formula & space group & system & method & remark & result \\
\hline
CHC overlayer on NiSi(111) with both Ni and Si exposed & - & A = 1.16 nm² & rev-vdW-DF2 & - & work function for an areal density of 0.9 adsorbates per nm² 4.83 eV; Δq$_{Bader}$ per adsorbate (mean, negative for electron gain) at 0.9 nm⁻² -2.06 e \\
Al & Fm-3m, #225 & freestanding 1.15 nm thick membrane with (111) surface orientation, made, 5 layers of atoms, upper face decorated with ordered hydrogen adatoms at an areal density of 7.3 nm⁻² & PBEsol on rescaled r2SCAN geometries & this method missed its lab check on elements' work functions & work function Φ averaged over both faces 4.05 eV \\
PtSi & Pnma, #62 & free-standing [010] nanowire (d = 0.46 nm), 4-atom Pt$_{2}$Si$_{2}$ repeat unit & RPBE on rescaled r2SCAN geometries & this method missed its lab check on elements' work functions; the relaxation wasn't fully converged & electron work function 4.28 eV \\
clean ruthenium (0001) surface & - & inhibitor layer of chlorotrimethylsilane (bound by SiMe3Cl → SiC3H8Cl* + ½ H2), 0.6 molecules per nm² in a 1.57 nm² surface cell & r2SCAN+rVV10 & - & E$_{vac}$ − E$_{F}$ 4.34 eV \\